According to harmonic transition-state theory on r2SCAN+rVV10//rev-vdW-DF2, the surface reaction CH3OH_ads → CH3O_ads + H_ads on Ru(0001) with 5.9 × 10¹⁴ cm⁻² of preadsorbed CH3 (surface cell area 1.02 nm²) (remark: the same calculation in rev-vdW-DF2 missed its lab check on clean surfaces' barriers; any barrier to entering the layer is left out) has a log10 of the reactive uptake coefficient at 300 °C, excluding site blocking by the layer of -2.6.
According to harmonic transition-state theory on RPBE//rev-vdW-DF2, the reaction O3* → O2* + O* on Rh(211) precovered with 1.7 (Cp) per nm² (1.78 nm² cell) (remark: the search may have missed a lower arrangement of the layer; no saddle was found on the path) has a log10 of the reactive uptake coefficient at 300 °C, excluding site blocking by the layer of 0.0.
According to harmonic transition-state theory on optB88-vdW//rev-vdW-DF2, the reaction Mo((CH3)3CN)2Cl2* → Mo((CH3)3CN)Cl2* + (CH3)3CN* on Mo(110) precovered with 11.4 Si per nm² (1.75 nm² cell) (remark: the same calculation in rev-vdW-DF2 missed its lab check on clean surfaces' barriers; the barrier may be too high, as the path starts above the reactants' lowest state; the surface itself rearranges; may be too fast, as any rise to the separated fragments isn't counted) has a common logarithm of the reaction probability per molecule striking the surface from the gas at 300 °C of 0.0.
According to harmonic transition-state theory on RPBE//rev-vdW-DF2, Ir(acac)(CO)2* → Ir(acac)(CO)* + CO* on Ir(211) with 6.6 CH3 nm⁻² preadsorbed (1.82 nm² cell, acac: acetylacetonate) (remark: may be too fast, as any rise to the separated fragments isn't counted) has a log10 of the reactive uptake coefficient at 300 °C, excluding site blocking by the layer of -29.5.
According to harmonic transition-state theory on RPBE//rev-vdW-DF2, the reaction Co(iPr-amd)2* → Co(iPr-amd)* + iPr-amd* on Co/Si-terminated CoSi(100) precovered with 14.1 Si per nm² (1.56 nm² cell, iPr-amd: N,N'-diisopropylacetamidinate) (remark: the barrier may be far too high, as the path may not begin at the reactant's lowest pose; the path may rise further; only an estimate, as no saddle converged; may be too fast, as any rise to the separated fragments isn't counted; may be bound too weakly, as this method favours another spin) has a common logarithm of the reaction probability per molecule striking the surface from the gas at 300 °C of -16.6.